DFT results

* Si3GeC6 [Cm, No. 8]: PBEsol (remark: doubtful: the cell and its end members may not have kept one structure) mixing enthalpy with respect to C2/m Si2C3 and C2/m Ge2C3 3.207 meV per atom